First-principles data

With r2SCAN+U+rVV10, we obtain for nickel(III) oxide (R3̄c, rhombohedral) a max. atomic moment of 1.16 μ_B, a saturation magnetization of 0.52 T, an absolute DOS spin polarization at EF of 100 % and an energetic preference for ferromagnetism over the lowest-lying alternative ordering of 46.9 meV per magnetic atom.

With r2SCAN, we obtain for Co3B2 (Pmn21) (remark: the magnetic order is undecided) a max. atomic moment of 2.08 μ_B, a saturation magnetization of 0.57 T, an absolute DOS spin polarization at EF of 48 % and an energetic preference for ferromagnetism over the lowest-lying alternative ordering of 0.0 meV per magnetic atom.

Calculations on Sr₂GaRu₂VO₁₀ (P1, triclinic) with r2SCAN yield a max. atomic moment of 0.83 μ_B, a saturation magnetization of 0.00 T and an energetic preference for ferromagnetism over the lowest-lying alternative ordering of -148.2 meV per magnetic atom.

Calculations on GdZrO₄ (P1̄, triclinic) with r2SCAN (remark: the magnetic order is undecided) yield a max. atomic moment of 6.87 μ_B, a saturation magnetization of 0.19 T and an energetic preference for ferromagnetism over the lowest-lying alternative ordering of -5 meV per magnetic atom.

With r2SCAN, we obtain for Mn₂ZnGaGe₂ (P4mm, tetragonal) a max. atomic moment of 3.42 μ_B, a saturation magnetization of 0.80 T, an absolute DOS spin polarization at EF of 2 % and an energetic preference for ferromagnetism over the lowest-lying alternative ordering of 18 meV per magnetic atom.

Calculations on Cu2FeF6 (Cmcm) with r2SCAN+U (remark: the magnetic order is undecided) yield a max. atomic moment of 3.53 μ_B, a saturation magnetization of 0.00 T and an energetic preference for ferromagnetism over the lowest-lying alternative ordering of 0.0 meV per magnetic atom.

With r2SCAN, we obtain for LiV₃O₄ (I4₁32, cubic) a max. atomic moment of 1.94 μ_B, a saturation magnetization of 0.00 T, an absolute DOS spin polarization at EF of 0.00 % and an energetic preference for ferromagnetism over the lowest-lying alternative ordering of -260.8 meV per magnetic atom.

Calculations on Ta₆Mn₂₃ (Fm3̄m, cubic) with r2SCAN yield a max. atomic moment of 3.26 μ_B, a saturation magnetization of 0.72 T and an absolute DOS spin polarization at EF of 25 %.

Calculations on V2Pd7Te2 (Amm2) with PBEsol yield a max. atomic moment of 1.19 μ_B, a saturation magnetization of 0.00 T, an absolute DOS spin polarization at EF of 0.00 % and an energetic preference for ferromagnetism over the lowest-lying alternative ordering of -20 meV per magnetic atom.

With r2SCAN+rVV10, we obtain for TcClF3 (P21/c) a max. atomic moment of 1.50 μ_B, a saturation magnetization of 0.00 T and an energetic preference for ferromagnetism over the lowest-lying alternative ordering of -22 meV per magnetic atom.

With r2SCAN, we obtain for InRuO4 (P2/c) a max. atomic moment of 1.40 μ_B, a saturation magnetization of 0.00 T and an energetic preference for ferromagnetism over the lowest-lying alternative ordering of -82 meV per magnetic atom.

With r2SCAN, we obtain for ZnCr₄N₃ (C2/m, monoclinic) a max. atomic moment of 2.36 μ_B, a saturation magnetization of 0.00 T, an absolute DOS spin polarization at EF of 0.00 % and an energetic preference for ferromagnetism over the lowest-lying alternative ordering of -220 meV per magnetic atom.

Calculations on NbCo2As3 (P-6m2) with r2SCAN+rVV10 (remark: the magnetic order is undecided) yield a max. atomic moment of 0.34 μ_B, a saturation magnetization of 0.00 T, an absolute DOS spin polarization at EF of 0.00 % and an energetic preference for ferromagnetism over the lowest-lying alternative ordering of -1 meV per magnetic atom.

Calculations on Nb₂Mn₄Ga₃C₃ (C2/m, monoclinic) with r2SCAN (remark: the magnetic order is undecided) yield a max. atomic moment of 2.37 μ_B, a saturation magnetization of 0.00 T, an absolute DOS spin polarization at EF of 0.00 % and an energetic preference for ferromagnetism over the lowest-lying alternative ordering of -3.4 meV per magnetic atom.

Calculations on BaZr4Si2 (Pbcm) with r2SCAN (remark: the magnetic order is undecided) yield a max. atomic moment of 0.35 μ_B, a saturation magnetization of 0.03 T, an absolute DOS spin polarization at EF of 2 % and an energetic preference for ferromagnetism over the lowest-lying alternative ordering of 0.0 meV per magnetic atom.

With r2SCAN+rVV10, we obtain for C15 NbCo₂ (Fd3̄m, cubic) a max. atomic moment of 1.59 μ_B, a saturation magnetization of 1.00 T, an absolute DOS spin polarization at EF of 7 % and an energetic preference for ferromagnetism over the lowest-lying alternative ordering of 66 meV per magnetic atom.